r²SCAN run on Y2ScIr2 (P4/mbm) finished: reflectance trough wavelength = 560 nm, minimum reflectance of the dip = 52 %
r2SCAN+U run on Li4V3(CO3)6 (P-1) finished: net magnetic moment μ = 0.23 μB/atom